DFT results

formula	method	remark	barrier to pass through the sheet from where it lands [eV]
one K atom on free-standing monolayer h-BN with a single B vacancy	HSE06+rVV10 on r2SCAN+rVV10 geometries	not checked against measurements	5.82